Calculated properties

AlN(0001) with NH3 on one quarter of the topmost Al atoms and NH2 on all the others, band of the wag of NH2 bonded to Al (mixed with the torsion of NH2 bonded to Al; the 3rd highest in wavenumber of 4 such; 3 modes per cell), cell area 1.0 nm² by rev-vdW-DF2 (remark: not checked against measurements; the slab has an unscreened polarization field) → IR intensity per cell with the field normal to the surface 2.1 km/mol
amorphous HfO2 with 6.7 OH per nm², band of the O-H stretch of hydrogen-bonded OH bonded to two Hf (the higher in wavenumber of 2 such; one mode per cell) at the reacting site after the step O-HfCl3* + H2O → O-HfCl2(OH)* + HCl (earlier: HfCl4 binds at O-H and loses Cl as HCl), 1.2 nm² cell by PBEsol (remark: not checked against measurements; one small patch, and a learned potential made the glass; the product may have lower forms) → IR intensity per cell with the field normal to the surface 32 km/mol
α-cristobalite SiO2(101) surface with 4.9 single silanol groups per nm², band of the rock of CH3 bonded to Si (the highest in wavenumber of 3 such; 3 modes per cell) at the reacting site before the step O-SiMe3* + SiH(NMe2)3 → O-SiH(NMe2)2* + SiMe3(NMe2) (earlier: SiMe3(NMe2) binds at O-H and loses NMe2 as HNMe2), cell area 1.6 nm² by r2SCAN+rVV10 (remark: not checked against measurements) → IR intensity per cell with the field normal to the surface 36 km/mol
amorphous InGaZnO4 with 6.9 OH per nm², band of the rock of CH3 bonded to C (mixed with the C-C stretch of CH3 bonded to C; the lower in wavenumber of 2 such; one mode per cell) at the reacting site before the step O-H* + O-SiH2(NEt2)* → (O)2SiH2* + HNEt2 (earlier: SiH2(NEt2)2 binds at O-H and loses NEt2 as HNEt2), 1.2 nm² cell by PBEsol (remark: not checked against measurements; one small patch, and a learned potential made the glass; rough, from few k-points) → absolute IR intensity A per cell (E ∥ surface, both directions summed) 0.0 km/mol